Simulation summary

alpha-Al2O3 (#167), Ca_Al, charge -1, no free-carrier scattering, 1e20 defects/cm³, 300 K, relaxation-time approximation
functional: r²SCAN + T-matrix and Boltzmann transport
remark: this method missed its lab check on dopants that give free carriers; the defect's scattering is probably a little low
phonon frequency at 50% cumulative lattice thermal conductivity: 4.2 THz
phonon mean free path at 50% cumulative thermal conductivity: 55 nm

baddeleyite-type HfO2, (C_O + Si_Hf) complex, charge +3, spin 1/2, on the O site with 3 Hf at a mean 2.08 Å, about C1 symmetry, nucleus: O with 1 C at 1.38 Å and 2 Hf at 2.12 to 2.19 Å, 1.38 Å from the atom with the most spin
functional: HSE06
¹⁷O hyperfine coupling (A_xx + A_yy + A_zz)/3: -15.0 MHz
electron–nuclear dipolar coupling constant T for ¹⁷O (A∥ = A_iso + 2T): -13.8 MHz
nuclear quadrupole coupling constant of ¹⁷O: -7.65 MHz
quadrupolar asymmetry parameter η_Q: 0.76
spin-up minus spin-down electron count in the atom's Voronoi cell: 0.082 electrons
PAW-sphere s spin population of the atom: 0.002 electrons